We ran optB88-vdW on Bi_Ta in TaWSSe₃ in No. 187 (1 in 6) and found that its density of states within about 0.4 eV of the Fermi energy is 0.340 states/eV per atom.

We ran vdW-DF2 on Fe_Pd in Pd₃Se₈ in No. 148 (1 in 9) and found that its density of states within about 0.4 eV of the Fermi energy is 0.533 states/eV per atom.

We ran r2SCAN meta-GGA on Ta substituting for Nb in PbNbF6 in Fm-3m (1 in 4) and found that its density of states within about 0.4 eV of the Fermi energy is 1.016 states/eV per atom.

We ran r2SCAN+rVV10 on Ti4VO8 in C2/m and found that its density of states within about 0.4 eV of the Fermi energy is 0.382 states/eV per atom, its near-E_F spin polarization is 17.28 % and its largest local spin magnetic moment μ_spin is 1.544 μB.

When Vac_Sr⁰ (11-fold site) in Sr₆PtBi₂ in No. 189 (27-atom cell) is calculated with DFT (PBEsol), the density of states within about 0.4 eV of the Fermi energy is 0.637 states/eV per atom.

When Ca_Sr⁰ in SrCaAuSi₃ in No. 69 (24-atom cell) is calculated with r2SCAN+SOC, the density of states within about 0.4 eV of the Fermi energy is 0.195 states/eV per atom.

When O_N (site 3 of 5) in Hf₃Nb₄C₂N₅ in No. 1 (1 in 10) is calculated with r2SCAN meta-GGA (remark: doubtful: the cells may differ in a second way, such as a distortion that only some of them made, so their differences needn't come from the stated change), the density of states within about 0.4 eV of the Fermi energy is 0.279 states/eV per atom.

When Ta₂Ru₃Rh₃ in No. 6 is calculated with SOGGA, the density of states within about 0.4 eV of the Fermi energy is 0.923 states/eV per atom and the alloy formation enthalpy from the P63/mmc parent compounds TaRh₃ and TaRu₃ is -0.934 meV per atom.

We ran DFT-LDA on Na5GaGe2 in P21/m and found that its density of states within about 0.4 eV of the Fermi energy is 0.184 states/eV per atom.

We ran r2SCAN+SOC on Sr_La (next to 3 S and 3 Se) in La₈AsSe₄S₃ in No. 166 (1 in 16) and found that its density of states within about 0.4 eV of the Fermi energy is 0.490 states/eV per atom.

When Ga_Si (next to 4 Pt, 3 Si and 3 Ti) in TiPtSi₂ in No. 31 (1 in 16) is calculated with DFT (PBEsol), the density of states within about 0.4 eV of the Fermi energy is 0.474 states/eV per atom.

We ran BEEF-vdW on Mo₂Re₂S₇Se in No. 6 and found that its density of states within about 0.4 eV of the Fermi energy is 0.434 states/eV per atom.